Simulation summary

Co1 Fe1 Mn1 Ni1 in P4mm, tetragonal
functional: DFT-PBEsol
enthalpy of formation: 0.00 eV/atom